First-principles data

Rh2CuAl3 (P4/mmm); r²SCAN; interband imaginary permittivity ε″ at 3 eV: 9.9; interband imaginary permittivity ε″ at 5 eV: 6.7
LaPt4CuGa2 (R-3m); r²SCAN; interband imaginary permittivity ε″ at 3 eV: 12; interband imaginary permittivity ε″ at 5 eV: 6.8
La2Au3Ge (Pmm2); r²SCAN; interband imaginary permittivity ε″ at 0.5 eV: 58; interband imaginary permittivity ε″ at 0.75 eV: 37; interband imaginary permittivity ε″ at 1 eV: 30; interband imaginary permittivity ε″ at 1.25 eV: 23; interband imaginary permittivity ε″ at 1.5 eV: 20; interband imaginary permittivity ε″ at 2 eV: 14
HfNb (Imma); r²SCAN; interband imaginary permittivity ε″ at 0.5 eV: 84; interband imaginary permittivity ε″ at 0.75 eV: 67; interband imaginary permittivity ε″ at 1 eV: 57; interband imaginary permittivity ε″ at 1.25 eV: 32; interband imaginary permittivity ε″ at 1.5 eV: 22; interband imaginary permittivity ε″ at 2 eV: 17
CaPd2Bi3 (Pmc21); r2SCAN+rVV10; interband imaginary permittivity ε″ at 3 eV: 13; interband imaginary permittivity ε″ at 5 eV: 7.3
HfAu9 (C2/m); r²SCAN; interband imaginary permittivity ε″ at 0.5 eV: 68; interband imaginary permittivity ε″ at 0.75 eV: 52; interband imaginary permittivity ε″ at 1 eV: 45; interband imaginary permittivity ε″ at 1.25 eV: 38; interband imaginary permittivity ε″ at 1.5 eV: 33; interband imaginary permittivity ε″ at 2 eV: 19
CaYRh2In4 (Amm2); r²SCAN; interband imaginary permittivity ε″ at 0.5 eV: 49; interband imaginary permittivity ε″ at 0.75 eV: 42; interband imaginary permittivity ε″ at 1 eV: 27; interband imaginary permittivity ε″ at 1.25 eV: 26; interband imaginary permittivity ε″ at 1.5 eV: 18; interband imaginary permittivity ε″ at 2 eV: 14
Ag5F (Cmmm); r²SCAN; interband imaginary permittivity ε″ at 3 eV: 5.1; interband imaginary permittivity ε″ at 5 eV: 3.8
GdMn12 (Imm2); r²SCAN; interband imaginary permittivity ε″ at 3 eV: 15; interband imaginary permittivity ε″ at 5 eV: 8.4
Cu2Ag7 (C2/m); r²SCAN; interband imaginary permittivity ε″ at 3 eV: 3.0; interband imaginary permittivity ε″ at 5 eV: 3.9
YMnSi (P4/nmm); r²SCAN; interband imaginary permittivity ε″ at 3 eV: 11; interband imaginary permittivity ε″ at 5 eV: 8.9
HfZrRhIr (F-43m); r²SCAN; interband imaginary permittivity ε″ at 0.5 eV: 71; interband imaginary permittivity ε″ at 0.75 eV: 32; interband imaginary permittivity ε″ at 1 eV: 26; interband imaginary permittivity ε″ at 1.25 eV: 19; interband imaginary permittivity ε″ at 1.5 eV: 12; interband imaginary permittivity ε″ at 2 eV: 6.2